Simulation summary

## C6H12O2 (P-1)
r²SCAN+rVV10 results
distance to the next valence band: 0.00 eV

## FrBrCl (I4/mmm)
r²SCAN+rVV10 results
distance to the next valence band: 0.06 eV